Compound & Space group & Case & Theory & Resistivity times mean free path, ρλ (along c) [10⁻¹⁶ Ω m²] \\
\hline
SrIrGe3 & I4mm, No. 107 & same cell size and shape as SrNiGe3 & r2SCAN & 13.76 \\